Computed values

compound  case  functional  remark  E − E(AbA Bc) [meV per unit cell]  interlayer distance between facing atomic planes [Å]  electrostatic potential step Δφ across the slab (vacuum above minus below) [mV]
bilayer of boron phosphide on MoSSe (Se-Mo-S from the bottom) in AbA Ab stacking  bottom-up stacking notation, uppercase anions, strained into a commensurate 1×1 cell  LDA  not checked against measurements  40.27  3.479  -592.4